Simulation summary

When Br2 Ca3 S2 [No. 166] is calculated with a calculation of masses (PBEsol's bands fitted to HSE06's, without spin-orbit coupling) (remark: or more), the electron mass in HSE06, in the heaviest direction is 50 mₑ.